Calculated properties

Q: What does hybrid DFT (HSE06) give for Ta_{i} in alpha-OSn (P4/nmm) (remark: an unsure finite-size correction; a lower state may be missing; a charge may not be stable; unreliable, as a larger cell changes the relaxation energy greatly; this method missed its lab check on levels)?
A: The mean phonon energy (hole capture at charge +1) is 39 meV.

Task: estimate the hybrid DFT (HSE06) result for Cr_{B} in zincblende BP (F-43m) (remark: unreliable, as a larger cell changes the relaxation energy greatly; this method missed its lab check on levels).
Answer: mean phonon energy (electron capture at charge +1) 39 meV